Computed values

1. Ge6 Pd3 Pt5 Si2 [Pm, monoclinic], V_Pt[0] (next to 4 Ge, 2 Pd, 2 Pt and 2 Si), 32-atom host supercell: HISS D(E) averaged from about 0.4 eV below to about 0.4 eV above EF 0.211 states/eV per atom
2. Mg1 Rh2 [Fd3̄m, cubic], Pt_Rh, site fraction 1/16: WC D(E) averaged from about 0.4 eV below to about 0.4 eV above EF 1.003 states/eV per atom
3. fluorite-type PtSn2 [Fm-3m], Ta substituting for Sn, 1 in 16: r2SCAN+rVV10+SOC D(E) averaged from about 0.4 eV below to about 0.4 eV above EF 0.346 states/eV per atom
4. As3 Ga3 Sc10 [P6̄2m, hexagonal]: rMS-RPBEl D(E) averaged from about 0.4 eV below to about 0.4 eV above EF 0.667 states/eV per atom